DFT results

alpha-quartz SiO2 (P3_221, trigonal), pair made of O-site N and a Cu interstitial defect, charge +2, C1 symmetry, local vibrational mode: the only one, in a phonon gap; RPBE at r2SCAN's lattice (remark: its lab check passed, but had no case like this); harmonic wavenumber: 934 cm-1
Si(111), with one H on each top Si atom, band of the skeletal bend at Mo bonded to Cl, two O and Si (mixed with the motion of the slab's own bonds; Mo-Cl stretch of Cl bonded to Mo; one mode per cell) at the reacting site after the step Si-H* + MoO2Cl2 → Si-MoO2Cl* + HCl, 1.2 nm² cell; rev-vdW-DF2 (remark: the product may have lower forms; less sure, as it couples to atoms that were held); harmonic wavenumber: 308 cm-1